Calculated properties

When the (10-10) facet of V<sub>4</sub>Au<sub>2</sub>CN in P-3m1 (12.6 Å film) is calculated with hybrid DFT (HSE06) (remark: doubtful: it includes the strain energy of another functional's geometry), the E<sub>surf</sub> is 2.54 J/m2.

We ran vdW-DF-cx on a neutral vacancy on the Al sublattice (VAl) (4-fold site) in Mg<sub>2</sub>InAl<sub>3</sub>O<sub>8</sub> in C2/m (28-atom cell) and found that its total spin magnetic moment of the cell is 3 μ_B and its maximum local spin moment is 0.837 μ_B.

When Li substituting for Ga in Ti6Ga2As in P-62m (25% Li) is calculated with revTPSS, the electronic DOS in a window of about ±0.4 eV centered on the Fermi energy is 1.027 states/eV per atom.

When In<sub>4</sub>BiTe<sub>3</sub> in I4/mmm is calculated with hybrid DFT (HSE06), the electronic DOS in a window of about ±0.4 eV centered on the Fermi energy is 0.315 states/eV per atom.